DFT (r2SCAN) predicts that HfRhIr [No. 194] has a ⟨ε_2^inter⟩ (800–2500 nm) of 25.

DFT (r2SCAN) gives ScNiIr [No. 74] a ⟨ε_2^inter⟩ (800–2500 nm) of 49.

DFT (r2SCAN) gives Pd8ZnAl2 [No. 71] a ⟨ε_2^inter⟩ (800–2500 nm) of 42.

DFT (r2SCAN) gives Sc3Ag4Sn4 [No. 71] a ⟨ε_2^inter⟩ (800–2500 nm) of 23.

DFT (r2SCAN) predicts that Ba2InGa4Ge3 [No. 115] has a ⟨ε_2^inter⟩ (800–2500 nm) of 34.

r²SCAN+rVV10 predicts that Ba2Pt [R-3m] has a ⟨ε_2^inter⟩ (800–2500 nm) of 18.

DFT (r2SCAN) predicts that Ca2CuAuN [No. 11] has a ⟨ε_2^inter⟩ (800–2500 nm) of 7.0.

DFT (r2SCAN) predicts that TaWGe [No. 189] has a ⟨ε_2^inter⟩ (800–2500 nm) of 29.

DFT (r2SCAN) predicts that HfTi2AuC [No. 123] has a ⟨ε_2^inter⟩ (800–2500 nm) of 18.

DFT (r2SCAN) gives MnNi2Pd [No. 123] a ⟨ε_2^inter⟩ (800–2500 nm) of 27.

DFT (r2SCAN) gives La2Ir4CuGe3 [No. 115] a ⟨ε_2^inter⟩ (800–2500 nm) of 30.

r²SCAN+rVV10 predicts that Y6PTe5 [No. 12] has a ⟨ε_2^inter⟩ (800–2500 nm) of 24.

DFT (r2SCAN) predicts that Ba2ScMg3Sn4 [No. 115] has a ⟨ε_2^inter⟩ (800–2500 nm) of 9.2.

DFT (r2SCAN) gives ZrGaSb [No. 43] a ⟨ε_2^inter⟩ (800–2500 nm) of 31.

DFT (r2SCAN) gives Sc4Rh3Al16 [No. 123] a ⟨ε_2^inter⟩ (800–2500 nm) of 34.

DFT (r2SCAN) gives TiMo2B2 [No. 127] a ⟨ε_2^inter⟩ (800–2500 nm) of 44.

DFT (r2SCAN) predicts that SrRhIn2Al2 [No. 51] has a ⟨ε_2^inter⟩ (800–2500 nm) of 18.

r²SCAN+rVV10 predicts that Sr2Au2SbP [P-6m2] has a ⟨ε_2^inter⟩ (800–2500 nm) of 5.5.

DFT (r2SCAN) predicts that SrNiPdP2 [No. 119] has a ⟨ε_2^inter⟩ (800–2500 nm) of 16.

DFT (r2SCAN) predicts that IrPdPt6 [No. 123] has a ⟨ε_2^inter⟩ (800–2500 nm) of 88.

DFT (r2SCAN) gives SrLa2Zn9 [No. 166] a ⟨ε_2^inter⟩ (800–2500 nm) of 52.

DFT (r2SCAN) gives YTaCo4B4 [P4/mmm] a ⟨ε_2^inter⟩ (800–2500 nm) of 29.

r²SCAN+rVV10 gives TaNi2Sb2 [No. 62] a ⟨ε_2^inter⟩ (800–2500 nm) of 19.

DFT (r2SCAN) gives Sc4NbZn5 [No. 123] a ⟨ε_2^inter⟩ (800–2500 nm) of 19.